Within DFT-HSE06, the (11-20) surface plane of BaSrTe2 in #160 (9.4 Å film) is found to have a γ_surf of 0.49 J/m².